First-principles data

- 2H-AlN, Ir<sub>Al</sub>, charge 0, spin 1, about C3v symmetry, nucleus: Ir with 4 N at 2.06 to 2.07 Å, part of the defect and with the most spin: r²SCAN on HSE06 geometries (remark: transition-metal guests' couplings missed their lab check; the orbital term is left out, and may be large; the isotropic part lacks core polarization; in a test radical the isotropic part was over 25% off the all-electron value) anisotropic ¹⁹³Ir hyperfine constant b (A∥ = a + 2b) -19.2 MHz
- 4H-SiC [P63mc], interstitial Ir, 4H polytype, charge +2, spin 1/2, about Cs symmetry, nucleus: Ir with 6 C at 2.17 to 2.36 Å and 5 Si at 2.18 to 2.63 Å, part of the defect and with the most spin: HSE06 hybrid DFT (remark: transition-metal guests' couplings missed their lab check; this charge is never the stable one; sensitive to the k-mesh; the orbital term is left out, and may be large; the isotropic part lacks core polarization; in a test radical the isotropic part was over 25% off the all-electron value) anisotropic ¹⁹³Ir hyperfine constant b (A∥ = a + 2b) 15.2 MHz